Task: estimate the SCAN result for Mn3Sn2V3 (No. 187) ((0001) biaxial strain, ε = +0.8%) (remark: doubtful).
Answer: magnetic moment per atom 0.4 μ_B/atom

Q: What does r²SCAN+rVV10 give for HfPt3Se8 (No. 12)?
A: The Voigt–Reuss–Hill shear modulus is 19.39 GPa, the E_VRH is 49.41 GPa and the Voigt-Reuss-Hill Poisson ratio ν_VRH is 0.274.

Q: What does PBE+D3(BJ) give for MgO2Sn (No. 99)?
A: The ΔH_f is -1.8 eV/atom.

Q: What does DFT-PBEsol give for PdCoOS (R3m)?
A: The density is 7.063 g/cc, the mean nearest-neighbor separation is 2.016 Å, the lattice parameter a is 3.019 Å, the lattice parameter c is 19.06 Å and the average distance from the S site to its 4 nearest neighbors is 2.130 Å.

Task: estimate the DFT-PBEsol result for an atomically thin sheet of ordered MoS0.5Se1.5 (remark: doubtful).
Answer: E_vac − E_CBM 3.7 eV

Q: What does DFT (r2SCAN) give for β-AlCo (at 6 gigapascals)?
A: The mean density of states in a window of roughly ±0.2 eV centred on E_F is 0.327 states/eV per atom.

Q: What does DFT-PBEsol give for NbSi8TiV2 (No. 25) ((001) biaxial strain, ε = +2%)?
A: The mean density of states in a window of roughly ±0.4 eV centred on E_F is 0.566 states/eV per atom.

Task: estimate the DFT-PBE result for Au3In2Sn3 (No. 6).
Answer: cell volume per atom 25 Å3/atom

Q: What does PBEsol0 give for AlO3Sc (No. 167) (at 20 gigapascals)?
A: The calculated E_g^dir is 6.683 eV.

Task: estimate the DFT (r2SCAN) result for Mg2Si (No. 225).
Answer: lattice parameter a 6.338 Å, density 2.001 g/cc and mean nearest-neighbor separation 2.744 Å
As measured, Mg2Si (Fm-3m) has a = 6.39 Å (fluorite, X-ray powder diffraction) and a density of 1.94 g/cm³ (fluorite, 293 K).

Q: What does DFT (LDA) give for Y2NF2Br (P-6m2)?
A: The calculated E_g^dir is 2.485 eV.

Task: estimate the rigid-ion Morse (force field) result for BaSrTi2O6 (Cm) (-1% biaxial strain in the (001) plane) (remark: doubtful).
Answer: elastic strain energy 1.811 meV atom⁻¹ and ⟨σ_∥⟩ (tension positive) -2.404 GPa